Calculated properties

## monoclinic Cs<sub>3</sub>K<sub>2</sub>GeO<sub>3</sub>N<sub>2</sub>H<sub>3</sub> (space group Pc)
r2SCAN results
calculated band-gap energy: 1.86 eV

## cubic TiGeF<sub>6</sub> (space group P2<sub>1</sub>3)
r2SCAN results
calculated band-gap energy: 3.83 eV

## monoclinic Mo<sub>5</sub>Si<sub>2</sub> (space group C2/c)
r2SCAN results
calculated band-gap energy: 0.00 eV

## rhombohedral TiO (space group R-3)
r2SCAN+U results
calculated band-gap energy: 0.51 eV

## Sn4O5F6 (space group Cmmm)
HSE06 results
calculated band-gap energy: 2.77 eV

## trigonal InGeRuO<sub>6</sub> (space group P-31c)
HSE06 results
calculated band-gap energy: 2.42 eV

## orthorhombic Zn<sub>4</sub>Cd<sub>4</sub>CuNi<sub>3</sub> (space group Amm2)
r2SCAN+rVV10 results
calculated band-gap energy: 0.00 eV

## orthorhombic BiSbS<sub>3</sub> (space group Pnma)
HSE06+D3 results
calculated band-gap energy: 1.61 eV

## tetragonal In<sub>2</sub>AsN (space group I4/mcm)
r2SCAN+rVV10 results
calculated band-gap energy: 0.00 eV

## orthorhombic Cu<sub>2</sub>Ac<sub>2</sub>O<sub>5</sub> (space group Pbam)
r2SCAN+U results
calculated band-gap energy: 1.23 eV

## monoclinic URb<sub>3</sub>Te<sub>4</sub> (space group P2/c)
HSE06 results
calculated band-gap energy: 1.28 eV

## SrCdHf₂O₆ (space group P4₂/nmc, tetragonal)
HSE06 results
calculated band-gap energy: 4.79 eV

## monoclinic BiMo<sub>2</sub>O<sub>10</sub> (space group P2<sub>1</sub>/m)
HSE06 results
calculated band-gap energy: 3.20 eV

## rhombohedral BC<sub>3</sub>N (space group R3m)
r2SCAN results
calculated band-gap energy: 0.00 eV

## tetragonal TcO<sub>2</sub> (space group P4<sub>2</sub>/mnm)
r2SCAN results
calculated band-gap energy: 0.00 eV

## orthorhombic Nb<sub>2</sub>RuO<sub>5</sub> (space group Imm2)
r2SCAN results
calculated band-gap energy: 0.63 eV